We ran transition-state theory on rev-vdW-DF2//r2SCAN+rVV10 (no better than guessing on published processes) on the initial uptake of bis(2,4-dimethylpentadienyl)ruthenium after the inhibitor acetic acid (100 Pa; a layer with a one-molecule gap in each cell wherever it stays) on clean ruthenium (0001) versus OH-terminated amorphous SiO<sub>2</sub> (4.1 OH/nm²) (under 10 Pa of precursor) (remark: this method missed its lab check on sticking probabilities; first steps on ideal surfaces, not a film's selectivity; one patch of a glass that a learned potential made; the slab has a lower form; this approach missed its lab check on selectivity; uptake on Ru(0001) is rough; uptake on SiO2 may be too low) and found that its log10 of the uptake rate ratio of Ru(0001) to SiO<sub>2</sub> at 150 °C is -1.2.
We ran ωB97M-V//ωB97X-D3(BJ) on the gas-phase electron-impact dissociative ionization e + RuF₃Cl → RuF₂Cl⁺ + F + 2e (remark: not checked against measurements; a ground state's spin is unsure) and found that its E<sub>th</sub> (thermochemical, 0 K) is 13.43 eV.